* CH₃CHNHCH₃(ads) → CH₃CNHCH₃(ads) + H(ads) on the Ir(111) surface: harmonic transition-state theory on optB88-vdW//rev-vdW-DF2 (remark: the same calculation in rev-vdW-DF2 missed its lab check on barriers) log10 of the forward rate constant in s⁻¹ (200 °C) 8.2, log10 of the forward rate constant in s⁻¹ (300 °C) 9.0, log10 of the forward rate constant in s⁻¹ (400 °C) 9.6, log10 of the backward rate constant in s⁻¹ (300 °C, per site at unit coverages) 6.4
* elementary step N(CH₃)₃* + O* → CH₃N(CH₂)CH₃* + OH* on Ru(0001): harmonic transition-state theory on RPBE//rev-vdW-DF2 log10 of the forward rate constant in s⁻¹ (200 °C, per site at unit coverages) -4.0, log10 of the forward rate constant in s⁻¹ (300 °C, per site at unit coverages) -1.1, log10 of the forward rate constant in s⁻¹ (400 °C, per site at unit coverages) 0.9, log10 of the backward rate constant in s⁻¹ (300 °C, per site at unit coverages) 2.9
* surface reaction cyclo[CCH₂CH₂CHCHCH₂CH₂CH](ads) → cyclo[CCH₂CH₂CHCHCHCH₂CH](ads) + H(ads) on Rh(211): harmonic transition-state theory on rev-vdW-DF2 (remark: this method missed its lab check on barriers) log10 of the forward rate constant in s⁻¹ (200 °C) 9.3, log10 of the forward rate constant in s⁻¹ (300 °C) 10.0, log10 of the forward rate constant in s⁻¹ (400 °C) 10.4, log10 of the backward rate constant in s⁻¹ (300 °C, per site at unit coverages) 6.3
* the reaction BOH* → OH* + B* on Mo(110): harmonic transition-state theory on r²SCAN+rVV10//rev-vdW-DF2 (remark: the same calculation in rev-vdW-DF2 missed its lab check on barriers) log10 of the forward rate constant in s⁻¹ (200 °C) -2.0, log10 of the forward rate constant in s⁻¹ (300 °C) 0.4, log10 of the forward rate constant in s⁻¹ (400 °C) 2.1, log10 of the backward rate constant in s⁻¹ (300 °C, per site at unit coverages) 0.5
* cyclo[CH(SiI₂)CHCHCHCH]* → cyclo[CH(SiI)CHCHCHCH]* + I* on Si-terminated tetragonal MoSi₂(112): harmonic transition-state theory on optB88-vdW//rev-vdW-DF2 (remark: the same calculation in rev-vdW-DF2 missed its lab check on barriers; the surface itself rearranges) log10 of the forward rate constant in s⁻¹ (200 °C) 7.7, log10 of the forward rate constant in s⁻¹ (300 °C) 8.5, log10 of the forward rate constant in s⁻¹ (400 °C) 9.1, log10 of the backward rate constant in s⁻¹ (300 °C, per site at unit coverages) 6.1
* elementary step CH₂C(O)CHC(O)CHO* + O* → CH₂C(O)CHC(O)CO* + OH* on Cu(111): harmonic transition-state theory on rev-vdW-DF2 (remark: this method missed its lab check on barriers) log10 of the forward rate constant in s⁻¹ (200 °C, per site at unit coverages) 5.6, log10 of the forward rate constant in s⁻¹ (300 °C, per site at unit coverages) 7.0, log10 of the forward rate constant in s⁻¹ (400 °C, per site at unit coverages) 8.1, log10 of the backward rate constant in s⁻¹ (300 °C, per site at unit coverages) 5.7
* reaction Sc(CH3C(O)CHC(CH2)O)(acac)* → Sc(acac)* + CH3C(O)CHC(CH2)O* on Al/Sc-terminated Al3Sc(111), acac: acetylacetonate: harmonic transition-state theory on optB88-vdW//rev-vdW-DF2 (remark: the same calculation in rev-vdW-DF2 missed its lab check on barriers) log10 of the forward rate constant in s⁻¹ (200 °C) -9.2, log10 of the forward rate constant in s⁻¹ (300 °C) -5.3, log10 of the forward rate constant in s⁻¹ (400 °C) -2.6, log10 of the backward rate constant in s⁻¹ (300 °C, per site at unit coverages) 0.8
* SiClF₂* dissociation to SiF₂* + Cl* on Si-terminated RhSi(011), a MnP-type structure indexed with b < a < c: harmonic transition-state theory on rev-vdW-DF2 (remark: this method missed its lab check on barriers; no saddle was found on the path) log10 of the forward rate constant in s⁻¹ (200 °C) 12.9, log10 of the forward rate constant in s⁻¹ (300 °C) 13.0, log10 of the forward rate constant in s⁻¹ (400 °C) 13.1, log10 of the backward rate constant in s⁻¹ (300 °C, per site at unit coverages) 8.9
* AlH₂* → AlH* + H* on Al/Rh-terminated RhAl(110): harmonic transition-state theory on optB88-vdW//rev-vdW-DF2 (remark: the same calculation in rev-vdW-DF2 missed its lab check on barriers) log10 of the forward rate constant in s⁻¹ (200 °C) 13.0, log10 of the forward rate constant in s⁻¹ (300 °C) 13.0, log10 of the forward rate constant in s⁻¹ (400 °C) 13.1, log10 of the backward rate constant in s⁻¹ (300 °C, per site at unit coverages) 12.6